At the r2SCAN level, monoclinic As2GePd8 (C2/m) shows a mean Bader basin volume V_Bader of Pd of 15.9 Å3, a mean Bader basin volume V_Bader of Ge of 12.9 Å3 and a mean Bader basin volume V_Bader of As of 14.1 Å3.
According to r2SCAN, YSc4Ga5 (P4/mmm) has a mean Bader basin volume V_Bader of Y of 17.0 Å3, a mean Bader basin volume V_Bader of Sc of 12.3 Å3 and a mean Bader basin volume V_Bader of Ga of 25.6 Å3.